Simulation summary

crystal, space group, case, functional, remark, result
Ru4Ge3Si, R3, "neutral Si vacancy, 32-atom cell, from the pure elements", DFT-PBE, doubtful: it includes the strain energy of another functional's geometry, E_form 2.6 eV
N2 Nb1 Zr1, P-6m2, "(11-20) surface plane, 7.6 Å slab", DFT-PBEsol, -, electron work function 3.9 eV
TiSiO4, Cmmm, "(100) surface, 12.5 Å film", DFT-PBE, doubtful: it includes the strain energy of another functional's geometry, γ_surf 0.6 J m-2
Ga2 Se1 Te1, P3m1, -, PET-OMat-S+D3(BJ) (machine-learned potential), -, cell volume per atom 27 Å³/atom